Computed values

| crystal | symmetry | system | functional | remark | result |
|---|---|---|---|---|---|
| Ag2Al2SnS6 | C2/m, #12 | temperature: 300 K | DFT-r2SCAN | - | median mean free path Λ of thermal energy carriers 16 nm; median vg (heat carriers) 2.7 km s⁻¹; τ_median of heat-conducting phonons 5.3 ps |
| Ga2S3 | R-3m, #166 | positive charge carriers (holes) | r2SCAN with spin–orbit coupling | The undoped crystal's own electrons and holes change the coefficient by 10 μV/K or more up to 10¹⁹ per cm³ at 600 K and up to 10²⁰ at 900 K, and the second set's often at heavier doping and lower temperature too. Those values, of which some even have their sign reversed, hang on the gap, and on giving electrons and holes the same relaxation time. r2SCAN usually makes a gap too narrow. HSE06 gives these bands a gap of 1.01 eV | thermoelectric power at 600 K and a carrier density of 1e+18 cm⁻³ -5 uV/K |